Calculated properties

Compound  System  Functional  Remark  Minimum Ti–Cl bond length [Å]  Largest bonded Ti–Cl distance [Å]  Distance from adsorbate Ti to the bonded surface O atom [Å]  Vertical distance above the highest heavy atom of the adsorbate-free surface [Å]
Si0.5Ge0.5(100) slab with one Si-bound OH and one Ge-bound H per dimer, alternating between the two sides of the row  Ti atom (in Cl3Ti; bonded to 3 Cl, and to O of the surface) of the adsorbed product of the step O-H* + TiCl4 → O-TiCl3* + HCl, surface coverage 0.82 nm⁻²  r2SCAN+rVV10  one random arrangement of the alloy; the product may have lower forms  2.18  2.21  1.74  1.5